DFT results

[r2SCAN+rVV10] Bi2PbS4 in #62: average Bader volume of Pb = 24.0 Å³, average Bader volume of Bi = 22.1 Å³, average Bader volume of S = 26.7 Å³
[r²SCAN] OsTlO4 in #88: average Bader volume of Tl = 28.2 Å³, average Bader volume of Os = 12.7 Å³, average Bader volume of O = 16.8 Å³
[r²SCAN] Zr6CO2 in P-31m: average Bader volume of Zr = 18.3 Å³, average Bader volume of C = 14.5 Å³, average Bader volume of O = 10.9 Å³
[r2SCAN+rVV10] PdHgLi2Br6 in #1: average Bader volume of Li = 4.0 Å³, average Bader volume of Hg = 22.8 Å³, average Bader volume of Pd = 18.6 Å³, average Bader volume of Br = 35.3 Å³
[r²SCAN] GdInO3 in P63cm: average Bader volume of Gd = 14.5 Å³, average Bader volume of In = 13.7 Å³, average Bader volume of O = 14.6 Å³
[r²SCAN] SrPtAg in P21/c: average Bader volume of Sr = 19.0 Å³, average Bader volume of Pt = 27.7 Å³, average Bader volume of Ag = 24.2 Å³
[r²SCAN] Zn6Mg2Ca in #191: average Bader volume of Ca = 13.1 Å³, average Bader volume of Mg = 6.9 Å³, average Bader volume of Zn = 22.7 Å³
[r²SCAN] Sn3GaAg in #12: average Bader volume of Ag = 21.2 Å³, average Bader volume of Ga = 20.9 Å³, average Bader volume of Sn = 28.6 Å³
[r²SCAN] AlIrTi2 in #216: average Bader volume of Ti = 10.8 Å³, average Bader volume of Ir = 30.3 Å³, average Bader volume of Al = 8.3 Å³
[r2SCAN+rVV10] Ca2PbHgCl8 in P2/m: average Bader volume of Ca = 13.3 Å³, average Bader volume of Pb = 24.1 Å³, average Bader volume of Hg = 19.8 Å³, average Bader volume of Cl = 32.7 Å³
[r2SCAN+rVV10] C13H7ClF3NO2S in P-1: average Bader volume of C = 9.6 Å³, average Bader volume of H = 6.1 Å³, average Bader volume of O = 15.7 Å³, average Bader volume of N = 6.8 Å³, average Bader volume of S = 23.3 Å³, average Bader volume of Cl = 31.2 Å³
[r²SCAN] Al2Ni2Ba in #129: average Bader volume of Ba = 26.5 Å³, average Bader volume of Ni = 24.8 Å³, average Bader volume of Al = 12.7 Å³
[r²SCAN] In2Au15Y2 in #166: average Bader volume of Y = 16.5 Å³, average Bader volume of Au = 20.5 Å³, average Bader volume of In = 19.1 Å³
[r2SCAN+rVV10] AlBa2Se4 in #14: average Bader volume of Ba = 27.4 Å³, average Bader volume of Al = 6.1 Å³, average Bader volume of Se = 37.8 Å³
[r2SCAN+rVV10] FrAcSe2 in R-3m: average Bader volume of Fr = 44.7 Å³, average Bader volume of Ac = 26.5 Å³, average Bader volume of Se = 42.6 Å³
[r2SCAN+rVV10] BaNi2 in P21/m: average Bader volume of Ba = 47.0 Å³, average Bader volume of Ni = 17.9 Å³
[r²SCAN] Ba2Sr4Ca5 in C2/m: average Bader volume of Ba = 48.1 Å³, average Bader volume of Sr = 44.0 Å³, average Bader volume of Ca = 61.6 Å³
[r²SCAN] Sn5Rh3La2 in #72: average Bader volume of La = 23.1 Å³, average Bader volume of Rh = 22.3 Å³, average Bader volume of Sn = 22.9 Å³
[r²SCAN] double perovskite YBa2SbO6 in #225: average Bader volume of Ba = 22.8 Å³, average Bader volume of Y = 11.8 Å³, average Bader volume of Sb = 8.7 Å³, average Bader volume of O = 14.0 Å³
[r²SCAN] Co2La in #191: average Bader volume of La = 22.2 Å³, average Bader volume of Co = 18.5 Å³
[r2SCAN+U] PdNiBa2O5 in #36: average Bader volume of Ba = 22.4 Å³, average Bader volume of Ni = 10.8 Å³, average Bader volume of Pd = 12.6 Å³, average Bader volume of O = 13.5 Å³
[r²SCAN] K2RbH3 in #71: average Bader volume of Rb = 31.3 Å³, average Bader volume of K = 24.6 Å³, average Bader volume of H = 21.4 Å³
[r²SCAN] CuLaO2 in #194: average Bader volume of La = 19.6 Å³, average Bader volume of Cu = 22.4 Å³, average Bader volume of O = 15.2 Å³
[r2SCAN+rVV10] NpBiNa2Se4 in #10: average Bader volume of Na = 9.7 Å³, average Bader volume of Bi = 23.4 Å³, average Bader volume of Np = 22.1 Å³, average Bader volume of Se = 36.9 Å³
[r2SCAN+U] α-MoMnO4: average Bader volume of Mn = 10.0 Å³, average Bader volume of Mo = 11.0 Å³, average Bader volume of O = 16.2 Å³
[r²SCAN] Ti2NbZn6 in P6/mmm: average Bader volume of Ti = 11.9 Å³, average Bader volume of Nb = 15.9 Å³, average Bader volume of Zn = 16.0 Å³
[r²SCAN] Al2Ag3Mg in #123: average Bader volume of Mg = 6.1 Å³, average Bader volume of Ag = 24.1 Å³, average Bader volume of Al = 11.0 Å³
[r²SCAN] Bi4GdO8 in #8: average Bader volume of Gd = 14.9 Å³, average Bader volume of Bi = 19.4 Å³, average Bader volume of O = 15.0 Å³
[r²SCAN] Ru4VZr5 in #123: average Bader volume of Zr = 13.9 Å³, average Bader volume of V = 18.9 Å³, average Bader volume of Ru = 22.1 Å³
[r²SCAN] CaBi2RhO6 in P21/c: average Bader volume of Ca = 11.6 Å³, average Bader volume of Bi = 18.5 Å³, average Bader volume of Rh = 10.9 Å³, average Bader volume of O = 12.9 Å³
[r²SCAN] Mn2Al3Si2 in Cm: average Bader volume of Mn = 15.5 Å³, average Bader volume of Al = 11.2 Å³, average Bader volume of Si = 13.8 Å³
[r²SCAN] Au2MgBa6 in #71: average Bader volume of Ba = 40.4 Å³, average Bader volume of Mg = 60.8 Å³, average Bader volume of Au = 43.6 Å³